| compound | theory | breaking Hf-N bond distance at the TS [Å] | ν‡ (magnitude of the imaginary frequency, fixed slab) [cm-1] | net atomic Bader charges summed over the adsorbate in the transition state [e] | ZPE correction to E_a,fwd [eV] |
|---|---|---|---|---|---|
| the reaction Hf(N(CH3)2)Cp(NH)* → Hf(N(CH3)2)(Cp)* + NH* on Hf/N-terminated HfN(100) | rev-vdW-DF2 | 3.08 | 185 | -1.04 | -0.06 |